Computed values

When the band of the rock of CH3 bonded to Si (mixed with the antisymmetric Si-C stretch of CH3 bonded to Si; the 3rd highest in wavenumber of 3 such; 2 modes per cell) at the reacting site after the step Si-H* + SiMe3(NMe2) → Si-SiMe3* + HNMe2 on H–Si(110) (one Si–H bond per surface Si) (slab model with a cell area of 1.3 nm²) is calculated with r2SCAN+rVV10 (remark: the product may have lower forms), the portion of the band attributable to the stated motion is 73 %.